We ran r2SCAN+U on RaLaNiRuO6 (I-4, no. 82) and found that its volume is 13 Å³ per atom.
We ran r2SCAN on Sr4Mg3Ir2 (C2/m) and found that its E_f is -0.2 eV atom⁻¹.
We ran r2SCAN+rVV10 on Fr2GeSe4 (C2/m, no. 12) and found that its convex hull distance ΔE_hull is 0.0 meV atom⁻¹, its density ρ is 5.35 g/cc and its formation enthalpy with spin-orbit coupling is -0.904 eV atom⁻¹.
We ran r2SCAN on La2Rh2Ag (P4/mbm, no. 127) and found that its closest La–Rh contact distance is 2.85 Å and its closest Rh–Ag contact distance is 2.97 Å.